Calculated properties

optB88-vdW gives C10H6Cl2N2S2 [P-1] (P = 3 GPa) a m_e* of 0.85 m0. DFT-LDA gives VCo6Ge (vanadium cobalt germanide) [P4/mmm] (biaxial ε_∥ = -0.5%, (001) plane) an electronic DOS in a window of about ±0.2 eV centered on the Fermi energy of 1.401 states/eV per atom, an electron spin polarization in an energy window around E_F of -18.81 % and a maximum local spin moment of 1.217 μ_B. DFT-LDA gives A-site-ordered spinel CuInCr4Se8 (ferromagnetic alignment) an atomic volume of 20.5 Å³/atom. EAM (force field) predicts that TaPd7 [Fm-3m] has a Hill-averaged shear modulus G_H of 33.30 GPa, a modulus of elasticity (Hill average) of 93.76 GPa, an elastic stiffness coefficient c11 of 183.2 GPa, an elastic stiffness coefficient c12 of 162.1 GPa, an elastic stiffness coefficient c44 of 68.35 GPa and a Hill-averaged Poisson ratio of 0.408.